Task: estimate the DFT (PBEsol) result for vacancy-ordered double perovskite Cs2PtI6.
Answer: Voigt–Reuss–Hill shear modulus 6.02 GPa, Young's modulus E in the Hill approximation 15.28 GPa, C11 16.33 GPa, C12 8.36 GPa and C44 7.94 GPa

Task: estimate the PET-OMat-S (machine-learned potential) result for NaCl-type SnSb.
Answer: Voigt–Reuss–Hill shear modulus 25.27 GPa, Young's modulus E in the Hill approximation 64.57 GPa, C11 124.5 GPa, C12 10.39 GPa, C44 13.60 GPa and νH 0.278

Task: estimate the DFT (PBEsol) result for Ca3PbS4 (Pm-3m, no. 221).
Answer: Voigt–Reuss–Hill shear modulus 37.15 GPa, Young's modulus E in the Hill approximation 92.73 GPa, highest Γ-point phonon frequency of the simulation cell 225.1 1/cm, νH 0.248, vL (polycrystal) 5.233 km s⁻¹ and polycrystalline shear wave velocity 3.029 km s⁻¹

Q: What does SevenNet-0 (machine-learned potential) give for HfZrN2 (P4/nmm)?
A: The Voigt–Reuss–Hill shear modulus is 92.46 GPa, the Young's modulus E in the Hill approximation is 248.9 GPa, the C11 is 388.0 GPa, the C12 is 240.3 GPa, the C13 is 195.8 GPa and the C33 is 386.3 GPa.

Task: estimate the DFT (PBEsol) result for Rb2PbCl6 (Fm-3m, no. 225).
Answer: Voigt–Reuss–Hill shear modulus 6.50 GPa, Young's modulus E in the Hill approximation 16.71 GPa, C11 19.11 GPa, C12 9.97 GPa and C44 8.23 GPa

Q: What does DFT (PBEsol) give for ordered Sc0.5Al0.5N (R-3m, no. 166) (under biaxial strain of -2.4% in the (0001) plane)?
A: The Voigt–Reuss–Hill shear modulus is 186.4 GPa, the Young's modulus E in the Hill approximation is 455.6 GPa, the C11 is 551.6 GPa, the C12 is 160.7 GPa and the C13 is 113.6 GPa.

Q: What does DFT (PBEsol) give for In2AlSb3 (I-4m2, no. 119)?
A: The Voigt–Reuss–Hill shear modulus is 23.23 GPa, the Young's modulus E in the Hill approximation is 59.69 GPa, the C11 is 82.23 GPa, the C12 is 21.30 GPa and the C13 is 35.70 GPa.

Task: estimate the DFT (PBEsol) result for zinc blende BeSe (F-43m, no. 216) (ε_[110] = +1.2%, uniaxial).
Answer: Voigt–Reuss–Hill shear modulus 53.30 GPa, Young's modulus E in the Hill approximation 130.2 GPa, strain energy Es 0.895 meV atom⁻¹, uniaxial stress (+ tensile, − compressive) 1.595 GPa and νH 0.222